First-principles data

With r²SCAN, we obtain for an O atom (bonded to 1 In and 2 Ga; to 1 In and 3 Ga without the defect; 3.90 Å from the defect) at an O vacancy (charge +2; the missing O was bonded to 1 In and 2 Ga; nearest metals In at 1.8 Å, Ga at 1.9 Å, Ga at 2.2 Å, Ga at 3.5 Å and Zn at 3.7 Å) in amorphous oxide with a metal composition of In:Ga:Zn = 1:2:1 (remark: not checked against measurements; a learned potential made the glass; includes a lasting rearrangement of the glass; without the cell's charged background, about 0.2 eV higher per unit of positive charge; with the core hole its sign may differ) an initial-state O 1s binding-energy shift (relative to its element's mean in the defect-free film) of 0.28 eV and an initial-state O 1s binding-energy shift (relative to the same atom without the defect) of 0.35 eV.

With r²SCAN, we obtain for an O atom (bonded to 1 In, 2 Ga and 1 Zn; 3.96 Å from the defect) at interstitial H (charge -1; as a hydroxyl; nearest metals In at 2.5 Å, Ga at 2.6 Å, In at 2.8 Å, In at 2.8 Å and Zn at 2.9 Å) in a-InGaZnO4 (low density, 5.53 g/cc) (remark: not checked against measurements; a learned potential made the glass; it may ionize in a larger cell; metals trap two of the electrons, and in HSE06 such forms are almost never as stable as charge +1; without the cell's charged background, about 0.2 eV higher per unit of positive charge; with the core hole its sign may differ) an initial-state O 1s binding-energy shift (relative to its element's mean in the defect-free film) of 0.22 eV and an initial-state O 1s binding-energy shift (relative to the same atom without the defect) of -0.46 eV.

With r²SCAN, we obtain for an O atom (bonded to 1 In, 1 Ga and 1 Zn; 3.62 Å from the defect) at an O vacancy holding two H (charge 0; as two H on metals; the missing O was bonded to 2 In and 1 Zn; nearest metals In at 2.0 Å, Zn at 2.3 Å, In at 2.4 Å, Ga at 2.8 Å and Ga at 3.4 Å) in amorphous oxide with a metal composition of In:Ga:Zn = 3:2:1 (remark: not checked against measurements; a learned potential made the glass; with the core hole its sign may differ) an initial-state O 1s binding-energy shift (relative to its element's mean in the defect-free film) of -0.29 eV and an initial-state O 1s binding-energy shift (relative to the same atom without the defect) of 0.11 eV.

With r²SCAN, we obtain for an O atom (bonded to 3 In and 1 Zn; 2.53 Å from the defect) at interstitial H (charge +1; as a hydroxyl; nearest metals Zn at 2.2 Å, Ga at 2.4 Å, In at 2.5 Å, In at 2.8 Å and In at 2.9 Å) in amorphous oxide with a metal composition of In:Ga:Zn = 5:1:3 (remark: not checked against measurements; a learned potential made the glass; without the cell's charged background, about 0.2 eV higher per unit of positive charge; with the core hole its sign may differ) an initial-state O 1s binding-energy shift (relative to its element's mean in the defect-free film) of 0.27 eV and an initial-state O 1s binding-energy shift (relative to the same atom without the defect) of 0.17 eV.

Calculations on an O atom (bonded to 3 In; 3.68 Å from the defect) at an O vacancy (charge +2; the missing O was bonded to 2 In and 1 Ga; nearest metals Ga at 1.9 Å, In at 2.2 Å, In at 2.2 Å, In at 3.4 Å and In at 3.8 Å) in amorphous oxide with a metal composition of In:Ga:Zn = 3:1:1 with r²SCAN (remark: not checked against measurements; a learned potential made the glass; includes a lasting rearrangement of the glass; without the cell's charged background, about 0.2 eV higher per unit of positive charge; with the core hole its sign may differ) yield an initial-state O 1s binding-energy shift (relative to its element's mean in the defect-free film) of -0.02 eV and an initial-state O 1s binding-energy shift (relative to the same atom without the defect) of 0.00 eV.

Calculations on an O atom (bonded to 3 Ga; 2.57 Å from the defect) at an O vacancy holding one H (charge -1; as H on metal; the missing O was bonded to 3 Ga; nearest metals Ga at 1.6 Å, Ga at 1.9 Å, Ga at 2.4 Å, Ga at 3.2 Å and Ga at 3.5 Å) in amorphous Ga2O3 with r²SCAN (remark: not checked against measurements; a learned potential made the glass; metals trap two of the electrons, and in HSE06 such forms are almost never as stable as charge +1; without the cell's charged background, about 0.2 eV higher per unit of positive charge; with the core hole its sign may differ) yield an initial-state O 1s binding-energy shift (relative to its element's mean in the defect-free film) of -0.63 eV and an initial-state O 1s binding-energy shift (relative to the same atom without the defect) of -0.04 eV.

With r²SCAN, we obtain for an O atom (bonded to 2 In and 2 Zn; to 1 In and 2 Zn without the defect; 2.82 Å from the defect) at interstitial H (charge -1; as a hydroxyl; nearest metals In at 2.5 Å, In at 2.6 Å, Zn at 2.6 Å, Zn at 2.7 Å and In at 2.9 Å) in amorphous oxide with a metal composition of In:Ga:Zn = 5:1:6 (remark: not checked against measurements; a learned potential made the glass; it may ionize in a larger cell; metals trap two of the electrons, and in HSE06 such forms are almost never as stable as charge +1; includes a lasting rearrangement of the glass; without the cell's charged background, about 0.2 eV higher per unit of positive charge; with the core hole its sign may differ) an initial-state O 1s binding-energy shift (relative to its element's mean in the defect-free film) of -0.05 eV and an initial-state O 1s binding-energy shift (relative to the same atom without the defect) of 0.13 eV.

Calculations on an O atom (neighbours Ga at 1.85 Å (which has 4 O), Ga at 1.88 Å (3 O), Zn at 2.01 Å (5 O); 2.78 Å from the defect) at an O vacancy (charge 0; the missing O was bonded to 1 In, 1 Ga and 1 Zn; nearest metals Ga at 1.4 Å, In at 1.8 Å, Zn at 2.5 Å, In at 3.5 Å and In at 3.5 Å) in amorphous In-Ga-Zn oxide (In:Ga:Zn = 1:1:4) with r²SCAN (remark: not checked against measurements; a learned potential made the glass; with the core hole its sign may differ) yield an initial-state O 1s binding-energy shift (relative to its element's mean in the defect-free film) of -0.30 eV and an initial-state O 1s binding-energy shift (relative to the same atom without the defect) of -0.30 eV.

Calculations on an O atom (bonded to 3 In and 1 Zn; 2.84 Å from the defect) at interstitial H (charge +1; as a hydroxyl; nearest metals Zn at 2.4 Å, In at 2.6 Å, Ga at 2.6 Å, In at 2.7 Å and In at 2.8 Å) in amorphous oxide with a metal composition of In:Ga:Zn = 10:1:1 with r²SCAN (remark: not checked against measurements; a learned potential made the glass; without the cell's charged background, about 0.2 eV higher per unit of positive charge; with the core hole its sign may differ) yield an initial-state O 1s binding-energy shift (relative to its element's mean in the defect-free film) of 0.20 eV and an initial-state O 1s binding-energy shift (relative to the same atom without the defect) of 0.04 eV.

Calculations on an O atom (bonded to 2 In, 1 Ga and 1 Zn; 3.12 Å from the defect) at interstitial H (charge +1; as a hydroxyl; nearest metals In at 2.5 Å, Ga at 2.7 Å, In at 2.7 Å, In at 2.9 Å and Ga at 2.9 Å) in amorphous oxide with a metal composition of In:Ga:Zn = 2:1:2 with r²SCAN (remark: not checked against measurements; a learned potential made the glass; without the cell's charged background, about 0.2 eV higher per unit of positive charge; with the core hole its sign may differ) yield an initial-state O 1s binding-energy shift (relative to its element's mean in the defect-free film) of 0.68 eV and an initial-state O 1s binding-energy shift (relative to the same atom without the defect) of 0.32 eV.

Calculations on an O atom (bonded to 2 Ga and 1 Zn; 3.13 Å from the defect) at interstitial H (charge +1; as a hydroxyl; nearest metals Ga at 2.4 Å, Zn at 2.6 Å, Zn at 2.8 Å, Ga at 2.8 Å and In at 3.0 Å) in amorphous In-Ga-Zn oxide (In:Ga:Zn = 1:1:2) with r²SCAN (remark: not checked against measurements; a learned potential made the glass; without the cell's charged background, about 0.2 eV higher per unit of positive charge; with the core hole its sign may differ) yield an initial-state O 1s binding-energy shift (relative to its element's mean in the defect-free film) of -0.18 eV and an initial-state O 1s binding-energy shift (relative to the same atom without the defect) of 0.06 eV.

Calculations on an O atom (bonded to 2 In and 1 Ga; 3.69 Å from the defect) at interstitial H (charge -1; as a hydroxyl; nearest metals Ga at 2.4 Å, Zn at 2.6 Å, Zn at 2.6 Å, In at 2.8 Å and Ga at 2.9 Å) in amorphous oxide with a metal composition of In:Ga:Zn = 2:2:1 with r²SCAN (remark: not checked against measurements; a learned potential made the glass; it may ionize in a larger cell; metals trap two of the electrons, and in HSE06 such forms are almost never as stable as charge +1; without the cell's charged background, about 0.2 eV higher per unit of positive charge; with the core hole its sign may differ) yield an initial-state O 1s binding-energy shift (relative to its element's mean in the defect-free film) of -0.86 eV and an initial-state O 1s binding-energy shift (relative to the same atom without the defect) of -0.02 eV.

With r²SCAN, we obtain for an O atom (bonded to 1 Ga and 3 Zn; 3.79 Å from the defect) at interstitial H (charge -1; as H on metal; nearest metals Ga at 1.6 Å, Zn at 1.8 Å, Zn at 2.8 Å, Ga at 2.9 Å and Ga at 2.9 Å) in a-GaZnO (Ga:Zn = 1:2) (remark: not checked against measurements; a learned potential made the glass; usually not the lowest form at this charge; without the cell's charged background, about 0.2 eV higher per unit of positive charge; with the core hole its sign may differ) an initial-state O 1s binding-energy shift (relative to its element's mean in the defect-free film) of -0.11 eV and an initial-state O 1s binding-energy shift (relative to the same atom without the defect) of -0.03 eV.

With r²SCAN, we obtain for an O atom (bonded to 3 In and 1 Zn; 3.87 Å from the defect) at an O vacancy holding two H (charge +2; as one H on metal and a hydroxyl; the missing O was bonded to 1 In, 1 Ga and 2 Zn; nearest metals In at 1.8 Å, Zn at 2.0 Å, Zn at 2.2 Å, Ga at 2.4 Å and Zn at 3.6 Å) in amorphous oxide with a metal composition of In:Ga:Zn = 2:1:1 (remark: not checked against measurements; a learned potential made the glass; without the cell's charged background, about 0.2 eV higher per unit of positive charge; with the core hole its sign may differ) an initial-state O 1s binding-energy shift (relative to its element's mean in the defect-free film) of 0.16 eV and an initial-state O 1s binding-energy shift (relative to the same atom without the defect) of 0.41 eV.

With r²SCAN, we obtain for an O atom (neighbours Ga at 1.83 Å (which has 4 O), Ga at 1.87 Å (4 O), Ga at 2.02 Å (6 O); 3.39 Å from the defect) at an O vacancy (charge +2; the missing O was bonded to 1 In and 2 Ga; nearest metals Ga at 2.6 Å, In at 2.7 Å, Ga at 3.1 Å, Ga at 3.3 Å and Zn at 3.4 Å) in amorphous oxide with a metal composition of In:Ga:Zn = 1:4:1 (remark: not checked against measurements; a learned potential made the glass; includes a lasting rearrangement of the glass; without the cell's charged background, about 0.2 eV higher per unit of positive charge; with the core hole its sign may differ) an initial-state O 1s binding-energy shift (relative to its element's mean in the defect-free film) of 0.07 eV and an initial-state O 1s binding-energy shift (relative to the same atom without the defect) of 0.37 eV.

Calculations on an O atom (bonded to 3 Ga; 2.13 Å from the defect) at an O vacancy (charge +2; the missing O was bonded to 4 Ga; nearest metals Ga at 1.9 Å, Ga at 2.1 Å, Ga at 2.2 Å, Ga at 2.4 Å and Ga at 3.6 Å) in a-GaZnO (Ga:Zn = 5:1) with r²SCAN (remark: not checked against measurements; a learned potential made the glass; without the cell's charged background, about 0.2 eV higher per unit of positive charge; with the core hole its sign may differ) yield an initial-state O 1s binding-energy shift (relative to its element's mean in the defect-free film) of 0.91 eV and an initial-state O 1s binding-energy shift (relative to the same atom without the defect) of 1.09 eV.